First-principles data

Within PBEsol+D3, Ga2Al2N3As (P3m1, trigonal) is found to have a volume per atom of 13.2 Å³ per atom.
Cs4GaVCl12 (cesium gallium vanadium chloride) (R-3m, rhombohedral) was studied in DFT-PBEsol, where its volume per atom equals 29.1 Å³ per atom.
Ti2Ta2NbVC6 (Amm2, orthorhombic) (uniaxially strained by -1.5% along [001]) was studied in CHGNet 0.3.0 (machine-learned potential), where its volume per atom equals 10.6 Å³ per atom.
Within PET-OMat-S (machine-learned potential), La2PdCuSi4 (lanthanum palladium copper silicide) (Amm2, orthorhombic) is found to have a volume per atom of 19.5 Å³ per atom.